wurtzite aluminium nitride, defect pair of Ge at the Al position and Y at the Al position, charge 0, spin 1/2, about C1 symmetry, nucleus: N with 3 Al at 1.87 to 1.92 Å and 1 Ge at 1.95 Å, 1.95 Å from the atom with the most spin; PBEsol on HSE06 geometries (remark: this charge is never the stable one); isotropic ¹⁴N hyperfine coupling a: 63.5 MHz; axial ¹⁴N hyperfine coupling b (A∥ = a + 2b): 5.07 MHz; quadrupole coupling eQVzz/h of ¹⁴N: 1.60 MHz; net spin on the atom (in its Voronoi cell): 0.120 electrons